Computed values

compound, space group, system, functional, remark, result
pyrargyrite (Ag3SbS3), -, -, HSE06 + SOC, -, "relaxation-time-normalized electrical conductivity of the undoped crystal parallel to the a axis at 900 K 0.00091 ×10¹⁸ per Ω m s; conductivity-to-relaxation-time ratio (undoped, c direction, 900 K) 0.00072 ×10¹⁸ per Ω m s"
Ba2Ti6O11N2, "Cm, no. 8", -, r2SCAN, -, C46 9.9 GPa
Rb2PdI2Br4, "I4/mmm, no. 139", conduction electrons, r²SCAN + SOC, "The undoped crystal's own electrons and holes change the coefficient by 10 μV/K or more up to 10¹⁹ per cm³ at 600 K and up to 10¹⁹ at 900 K, and the second set's often at heavier doping and lower temperature too. Those values hang on the gap, and on giving electrons and holes the same relaxation time. r2SCAN usually makes a gap too narrow. HSE06 gives these bands a gap of 0.85 eV", peak τ-scaled power factor σS²/τ at 300 K under the constraint abs(S) ≥ 100 μV K⁻¹ 8.8 ×10¹⁰ W/(m K² s)
MgInAlSe4, "I-4, no. 82", at 600 K, r²SCAN+rVV10, -, phonon frequency at which cumulative κ_lat reaches 50% of the total 33 cm-1; phonon frequency at which cumulative κ_lat reaches 90% of the total 66 cm-1